We ran rev-vdW-DF2 on BH2 adsorbed on Ru(0001) precovered with 5.9 Cl per nm² (1.02 nm² cell) and found that its closest B(ads)–Ru(surf) contact is 2.12 Å, its closest H(ads)–Ru(surf) contact is 1.72 Å and its maximum B–H bond distance in the adsorbate is 1.40 Å.